ZnSnN$_2$ (zinc tin nitride) in No. 26 by r2SCAN -> total energy with respect to the Pna21-ordered phase 0.796 meV atom⁻¹
CsAlSiO$_4$ in No. 1 by HSE06 (remark: doubtful: it includes the strain energy of another functional's geometry) -> total energy with respect to the Pna21-ordered phase 61.47 meV atom⁻¹